When Al₅P₂BiSb₂ in R3m, rhombohedral is calculated with DFT-HSE06, the calculated E_gap is 0.63 eV.

When ordered HfMo₀.₅W₀.₅O₅ in Pm, monoclinic ((001) in-plane biaxial strain of +1%, no out-of-plane cell relaxation) is calculated with DFT-PBEsol, the calculated E_gap is 0.95 eV.

We ran BLYP+D3(BJ) on ordered Hg₀.₄Cd₀.₆Te in R3m, rhombohedral (remark: doubtful: the gap is so narrow that the bands may be crossed or inverted) and found that its calculated E_gap is 0.06 eV.

When Y₃AuZn₂Al₃ in P6̄2m, hexagonal is calculated with DFT-HSE06, the calculated E_gap is 0.00 eV.

We ran DFT-HSE06 on monoclinic LaTaO4 in P21/c and found that its calculated E_gap is 5.00 eV.

We ran DFT-HSE06 on TiWMoCo in Imm2, orthorhombic (using the TiNbMoCo cell parameters) and found that its calculated E_gap is 0.00 eV.

When GdAu2Mg in Fm-3m (on the lattice of GdAu2Li) is calculated with DFT-PBEsol, the calculated E_gap is 0.00 eV.

We ran DFT-HSE06 on ordered As₂Se₀.₅S₀.₅ in P3̄m1, trigonal and found that its calculated E_gap is 0.00 eV.

We ran PBEsol+U on HgMn3Se3Te in P3m1 (spins ferromagnetic) (remark: doubtful: the gap is so narrow that the bands may be crossed or inverted) and found that its calculated E_gap is 0.11 eV.

We ran DFT-HSE06 on Ir₃CuAl₄ in I4/mmm, tetragonal (I4/mmm atomic arrangement with 42% mixed pairs) and found that its calculated E_gap is 0.00 eV.

We ran B3LYP on Mg₂SnO₄ in I4̄2d, tetragonal and found that its calculated E_gap is 4.17 eV.

We ran optPBE-vdW on ZrTiSnS₆ in P3m1, trigonal and found that its calculated E_gap is 0.50 eV.